crystal	space group	system	theory	result
MoGeSi	P4/nmm	(100) surface, 3.4 Å film	DFT (r2SCAN)	average distance from each atom to its closest neighbor 2.458 Å; geometric slab thickness excluding atomic radii 1.703 Å; smallest interatomic separation 2.414 Å
RbLiCd3O4	Cm	(010) surface, 7.3 Å film	DFT-PBEsol	average distance from each atom to its closest neighbor 2.101 Å; geometric slab thickness excluding atomic radii 5.733 Å; smallest interatomic separation 1.852 Å
TiIr2	Cmmm	(100) surface, 3.8 Å film	DFT (r2SCAN)	average distance from each atom to its closest neighbor 2.565 Å; geometric slab thickness excluding atomic radii 2.477 Å; smallest interatomic separation 2.543 Å
Mn2CoSn	F-43m	(110) surface, 6.3 Å film	DFT-PBEsol	average distance from each atom to its closest neighbor 2.504 Å; geometric slab thickness excluding atomic radii 5.047 Å; smallest interatomic separation 2.407 Å
Y3ZnGa3Ge2	P-62m	(10-10) surface, 6.1 Å film	DFT (r2SCAN)	average distance from each atom to its closest neighbor 2.688 Å; geometric slab thickness excluding atomic radii 4.755 Å; smallest interatomic separation 2.597 Å
VInF3	C2/m	(110) surface, 11.1 Å film	DFT (r2SCAN)	average distance from each atom to its closest neighbor 2.020 Å; geometric slab thickness excluding atomic radii 9.701 Å; smallest interatomic separation 1.916 Å
Sr2In3Bi2	C2/m	(100) surface, 11.2 Å film	DFT (r2SCAN)	average distance from each atom to its closest neighbor 3.206 Å; geometric slab thickness excluding atomic radii 9.606 Å; smallest interatomic separation 3.076 Å
Hf2RuAu6	C2/m	(100) surface, 12.0 Å film	DFT (r2SCAN)	average distance from each atom to its closest neighbor 2.772 Å; geometric slab thickness excluding atomic radii 11.20 Å; smallest interatomic separation 2.664 Å
Mo3IrPt2	P2/m	(100) surface, 4.9 Å film	DFT (r2SCAN)	average distance from each atom to its closest neighbor 2.671 Å; geometric slab thickness excluding atomic radii 3.020 Å; smallest interatomic separation 2.642 Å
Hg3Zn2Te5	I-4m2	(100) surface, 6.7 Å film	hybrid DFT (HSE06)	average distance from each atom to its closest neighbor 2.701 Å; geometric slab thickness excluding atomic radii 4.997 Å; smallest interatomic separation 2.616 Å
Sc4SbBi3	P2/c	(110) surface, 10.6 Å film	DFT (r2SCAN)	average distance from each atom to its closest neighbor 2.884 Å; geometric slab thickness excluding atomic radii 9.794 Å; smallest interatomic separation 2.747 Å
HfAsP	P4/nmm	(100) surface, 14.3 Å film	DFT (r2SCAN)	average distance from each atom to its closest neighbor 2.630 Å; geometric slab thickness excluding atomic radii 12.82 Å; smallest interatomic separation 2.437 Å
HfZrTi2As2	I4mm	(100) surface, 7.5 Å film	DFT (r2SCAN)	average distance from each atom to its closest neighbor 2.697 Å; geometric slab thickness excluding atomic radii 5.912 Å; smallest interatomic separation 2.656 Å
Y4SiAs2Se	I-4m2	(100) surface, 11.5 Å film	DFT (r2SCAN)	average distance from each atom to its closest neighbor 2.858 Å; geometric slab thickness excluding atomic radii 8.930 Å; smallest interatomic separation 2.794 Å
Sr2SnSb2	P4/mbm	(100) surface, 8.2 Å film	DFT (r2SCAN)	average distance from each atom to its closest neighbor 3.091 Å; geometric slab thickness excluding atomic radii 6.389 Å; smallest interatomic separation 2.865 Å
Sr4Pt2Au	R-3m	(10-11) surface, 8.8 Å film	DFT (r2SCAN)	average distance from each atom to its closest neighbor 2.979 Å; geometric slab thickness excluding atomic radii 7.656 Å; smallest interatomic separation 2.651 Å
SrMgPd2Ga	I-4m2	(100) surface, 4.2 Å film	DFT (r2SCAN)	average distance from each atom to its closest neighbor 2.613 Å; geometric slab thickness excluding atomic radii 3.209 Å; smallest interatomic separation 2.438 Å
Ca5PdAu4	-	(110) film, about 8 Å thick, with Ag for the outermost Au	DFT-PBEsol	average distance from each atom to its closest neighbor 3.008 Å; vertical height h between the lowest and highest atoms 5.073 Å; distance from a substituted site to the nearest host atom in the film 2.991 Å
Ba2AgAuAs2	P-6m2	(11-20) surface, 9.1 Å film	DFT (r2SCAN)	average distance from each atom to its closest neighbor 2.773 Å; geometric slab thickness excluding atomic radii 7.005 Å; smallest interatomic separation 2.497 Å
Ti6GaN	-	(11-20) film, about 12 Å thick (on the ordered crystal's own axes), with Hf for the outermost Ti	DFT-PBEsol	average distance from each atom to its closest neighbor 2.133 Å; vertical height h between the lowest and highest atoms 10.79 Å; distance from a substituted site to the nearest host atom in the film 2.067 Å
ZrPd5Ag2	I4/mmm	(100) surface, 10.1 Å film	DFT (r2SCAN)	average distance from each atom to its closest neighbor 2.740 Å; geometric slab thickness excluding atomic radii 8.296 Å; smallest interatomic separation 2.671 Å
FrRbCu2Te2	Cm	(010) surface, 8.7 Å film	DFT (r2SCAN)	average distance from each atom to its closest neighbor 2.747 Å; geometric slab thickness excluding atomic radii 7.201 Å; smallest interatomic separation 2.378 Å
Ge3C	R-3m	(11-20) surface, 9.1 Å film	DFT (r2SCAN)	average distance from each atom to its closest neighbor 2.087 Å; geometric slab thickness excluding atomic radii 8.825 Å; smallest interatomic separation 1.894 Å
DyAgTe2	P-42_1m	(001) surface, 4.7 Å film	DFT-PBEsol	average distance from each atom to its closest neighbor 2.907 Å; geometric slab thickness excluding atomic radii 3.114 Å; smallest interatomic separation 2.906 Å